According to r2SCAN, Li migration by the interstitial mechanism in alpha-quartz GeO2 (space group P3121) (path: the lowest for long-range travel along one line, charge +1) (remark: not checked against measurements) has a ΔP_min, lowest principal value of the transition-state elastic dipole tensor less the orientational average of the ground-state one (P > 0 for expansion) of -1.2 eV, an intermediate principal component of the activation elastic dipole, saddle point minus orientation-averaged ground state (positive if it expands the crystal) of -1.0 eV and a highest principal value of the activation elastic dipole tensor (saddle point minus orientation-averaged ground state, positive for expansion) of 2.4 eV. At the r2SCAN+rVV10//rev-vdW-DF2 level, MoI3 (space group No. 193) (remark: has imaginary modes; open d shells are described poorly without a U; only collinear orders in a small cell were searched) shows a total magnetic moment per formula unit of 0.00 μB and a maximum atomic magnetic moment μ_max of 2.24 μB. At the PBEsol + Landauer transport level, the Σ33 (714)[11-2] symmetric tilt grain boundary in fcc Cu (remark: the same calculation in r2SCAN missed its lab check) shows a specific resistance of 0.127 fΩ m², an average reflection probability R of 12.8 % and a Landauer conductance per unit area of 1.010 ×10¹⁵ S/m². At the r2SCAN+rVV10+SOC level, Fe_ad on free-standing ML 2H-WSe2 (remark: such values missed their lab check) shows a (+/0) defect level above the top of the valence band of 0.52 eV, a (+/0) defect level below the bottom of the conduction band of 0.89 eV, a charge-state transition energy E(+1/0) on the absolute vacuum scale of -4.57 eV, a (0/-) defect level above the top of the valence band of 1.71 eV, a (0/-) defect level below the bottom of the conduction band of -0.29 eV and a charge-state transition energy E(0/-1) on the absolute vacuum scale of -3.38 eV. According to ωB97M-V//PBE0-D3(BJ), the gas-phase reaction InH2(vinyl) → InH3 + C2H2 (remark: not checked against measurements) has a single-step barrier height in enthalpy at 298 K of 210.0 kJ mol⁻¹, a single-step barrier height in Gibbs free energy at 298 K and 1 bar of 212 kJ mol⁻¹, a single-step barrier height in Gibbs free energy at 500 K and 1 bar of 213 kJ mol⁻¹ and a single-step barrier height in Gibbs free energy at 700 K and 1 bar of 213 kJ mol⁻¹. According to HSE06+D3(BJ)//r2SCAN+rVV10, W6 cluster on defective freestanding 1L-MoS2, with 1 of every 16 top-face S atoms missing (most stable cluster geometry obtained, surface reaction not included) (remark: the same calculation in r2SCAN+rVV10 missed its lab check) has a per-atom atomisation energy of the adsorbed cluster into gas-phase atoms, leaving the clean slab of 5.52 eV. According to LAK on r2SCAN geometries, an O atom (bonded to 2 Ga and 2 Zn; 2.73 Å from the defect) at an O vacancy (charge +2; the missing O was bonded to 2 Ga and 1 Zn; nearest metals Zn at 2.0 Å, Ga at 2.2 Å, Ga at 2.3 Å, Ga at 2.5 Å and Ga at 3.3 Å) in In-Ga-Zn oxide (amorphous, 2:1:1 metal atomic ratio) (remark: such values missed their lab check; a learned potential made the glass) has an electric quadrupole coupling constant C_Q of the O-17 nucleus of 2.99 MHz. According to DD-RSH-CAM, the point defect In_Mo in 2H-MoSe2 (remark: this method missed its lab check) has a (0/-) defect level above the top of the valence band of 0.51 eV, a (0/-) defect level below the bottom of the conduction band of 0.87 eV, a (-/2-) defect level above the top of the valence band of 1.07 eV and a (-/2-) defect level below the bottom of the conduction band of 0.31 eV. At the ωB97X-D3(BJ) level, the transition state of the gas-phase ligand metathesis of MoO2F2 with SiH2Cl2 yielding MoH(O)2F and SiHCl2F (reaction path with 2S+1 = 1) shows an imaginary-mode wavenumber (magnitude) of 87 cm^-1, a length of the additional Mo-Si bond between the two reactants of 2.84 Å, a MBO of the extra Mo–Si bond between the two reactants of 0.24, a length of the additional Mo-Cl bond between the two reactants of 3.13 Å, a MBO of the extra Mo–Cl bond between the two reactants of 0.15 and a net charge of the first reactant fragment from Hirshfeld population analysis of -0.04 e. According to LAK on r2SCAN geometries, an O atom (bonded to 3 In and 1 Zn; 2.62 Å from the defect) at an O vacancy (charge 0; the missing O was bonded to 3 In and 1 Zn; nearest metals In at 1.5 Å, In at 2.0 Å, In at 2.4 Å, Zn at 2.5 Å and Zn at 3.1 Å) in amorphous InGaZnO4 (a-InGaZnO4) (remark: such values missed their lab check; a learned potential made the glass) has an electric quadrupole coupling constant C_Q of the O-17 nucleus of 2.98 MHz. At the r2SCAN+rVV10 level, the reaction N-H* + RuO4 → N-RuO3(OH)* on β-phase Si3N4(0001) covered by 6.0 OH and 6.0 NH per nm² (slab cell with a surface area of 1.50 nm²) (remark: the slab has a lower form) shows a transition-state Bader charge of the reacting N atom of -2.06 e, a transition-state Bader charge of the reacting H atom of 0.61 e, a transition-state Bader charge of the reacting Ru atom of 2.34 e and a transition-state Bader charge of the reacting O atom of -0.97 e. According to RPBE-D3//r2SCAN+rVV10, CH3 on OH/H-terminated Si(100)-(2×1), one of each per dimer, with the OH groups all on one side of the dimer row (undissociated, 0.85 molecules/nm²) (remark: not checked against measurements; a self-trapped state could be lower; the gap nearly closes, so it's sensitive to the cell and method; at best metastable, as a reacted form is lower in r2SCAN+rVV10; a bond of the surface opens) has an adsorption energy (negative if bound) of -1.01 eV.